DFT results

M-type LuTaO<sub>4</sub>; GW (G0W0 from r²SCAN); calculated band gap: 6.35 eV